DFT results

crystal & system & functional & remark & result \\
\hline
clean Mo(110) surface & reaction HfCl4 → HfCl3* + Cl* at a full inhibitor layer of acetic acid (bound by AcOH → C2H3O* + O* + ½ H2; 3.9 per nm²), 1.54 nm² surface unit cell & rev-vdW-DF2//r2SCAN+rVV10 & not checked against measurements & reaction energy from the separated reactants to the adsorbed products -1.99 eV \\
the reaction Ru(C6H6)* + O* → Ru(cyclo[CCHCHCHCHCH])* + OH* on Ru(10-15) & - & r2SCAN+rVV10//rev-vdW-DF2 & this method puts whole depositions too far uphill & reaction energy at infinite separation of the adsorbed species 0.36 eV \\